Crystal	Symmetry	System	Method	Remark	Result	measured
RaCaSe2	#166	-	PBEsol	-	elastic constant C33 73.01 GPa; elastic constant C44 33.65 GPa; Poisson's ratio (Hill average) 0.261; longitudinal speed of sound in a polycrystal 3.676 km/s; transverse speed of sound in a polycrystal 2.091 km/s; elastic Debye temperature 219.3 K	-
Nb3MoS8	#160	-	r2SCAN	doubtful: it includes the strain energy of another functional's geometry	energy of formation -1.16 eV/atom	-
Ba3CuN2O	P4/mmm	-	HSE06	doubtful: a missing or small moment may come from starting with too little spin, or none	density of states within about 0.2 eV of the Fermi level 0.417 states/eV per atom	-
Cd2SiGePSbAs2	#1	-	HSE06	-	energy of formation -0.13 eV/atom	-
Al5AsSb4	Imm2	-	HSEsol	-	computed band gap 1.52 eV	-
Ba2LaTaO6	#12	-1% biaxial strain in the (001) plane	r²SCAN+D3(BJ)	-	computed smallest direct gap 4.296 eV	-
Li4HCl2Br	P2/m	-	PET-OMAD-S+D3(BJ) (machine-learned potential)	-	bulk modulus 35 GPa	-
MgZnSe2	#160	at 3 GPa	PBEsol	-	lowest optical phonon at the zone centre (negative if imaginary) 45.21 cm⁻¹; mean lattice thermal conductivity at 300 K 9.731 W/(m K); lattice thermal conductivity across the c axis at 300 K 10.21 W/(m K); lattice thermal conductivity along the c axis at 300 K 8.773 W/(m K); mean lattice thermal conductivity at 300 K with a single isotope of each element 10.13 W/(m K)	-
LuMoO4Br	#2	+1.6% uniaxial strain along [001]	PBEsol	-	energy relative to the unstrained cell 1.230 meV/atom; uniaxial stress, positive in tension 1.448 GPa	-
CdInAlSe3Te	#1	+3.6% uniaxial strain along [100]	r2SCAN	-	lowest optical phonon at the zone centre (negative if imaginary) 55.25 cm⁻¹; mean electronic relative permittivity 6.481; long-wavelength refractive index (mean over directions) 2.546	-
Sn3MnO	#221	-	r2SCAN	without LO-TO splitting	top optical phonon 100 cm-1	-
Ca2Ga4Se5S3	#1	-	r2SCAN	-	highest zone-centre vibration of the computed cell 370.7 cm⁻¹; energy of mixing from CaGa2S4 and CaGa2Se4 in the Cccm structure 7.184 meV/atom	-
IBr	P21/c	at 4 GPa	rVV10	-	lattice constant a 11.54 Å; lattice constant b 3.971 Å; lattice constant c 12.68 Å; density 5.537 g/cm³; mean distance to the nearest neighbour 2.701 Å; shortest distance from I to its first shell of neighbours 2.628 Å	IBr (Cmc21) at ambient pressure: density 4.41 g/cm³ (298 K)
Ca2CdZnO4	#121	-	PET-OMat-S (machine-learned potential)	doubtful: it relaxed to a cell whose proportions differ from the given one's by over 8%	shear modulus (Hill average) 21.50 GPa; Young's modulus (Hill average) 59.61 GPa; elastic constant C11 117.0 GPa; elastic constant C12 82.35 GPa; elastic constant C13 81.53 GPa; elastic constant C33 85.12 GPa	-
La2CrCoO6	#148	-	r2SCAN	-	volume 11.8 Å³/atom	-
TaIr2Ga	P4/mmm	-	PET-OMat-S (machine-learned potential)	-	lowest optical phonon at the zone centre (negative if imaginary) 82.13 cm⁻¹	-
CsSnP	#160	-	HSE06	-	volume 33.5 Å³/atom	-
AuSi2P3	#44	-	r2SCAN	-	density 5.012 g/cm³; mean distance to the nearest neighbour 2.258 Å; lattice constant a 3.730 Å; lattice constant b 11.24 Å; lattice constant c 5.468 Å; mean distance from the Au site to its 4 nearest neighbours 2.420 Å	-
K2TlPO4	Imm2	-	DD-r²SCANH	-	computed smallest direct gap 6.669 eV	-
Zr2FeGe	P21/m	-	PBEsol	-	energy of formation -0.58 eV/atom	-
ZrPt2O6	P-31m	-	PBEsol	-	long-wavelength refractive index (mean over directions) 2.890	-
Hf4SnPbAs6	#121	-	HSE06	-	density of states within about 0.4 eV of the Fermi level 0.347 states/eV per atom	-
GaAlP2	#160	+1.5% biaxial strain in the (0001) plane	r2SCAN	-	energy relative to the unstrained cell 5.543 meV/atom; mean in-plane stress, positive in tension 2.950 GPa	-
HgZn2SeTe2	#156	-	PBEsol	-	lowest optical phonon at the zone centre (negative if imaginary) 23.62 cm⁻¹; mean lattice thermal conductivity at 300 K 1.514 W/(m K); lattice thermal conductivity across the c axis at 300 K 1.742 W/(m K); lattice thermal conductivity along the c axis at 300 K 1.059 W/(m K); mean lattice thermal conductivity at 300 K with a single isotope of each element 1.532 W/(m K)	-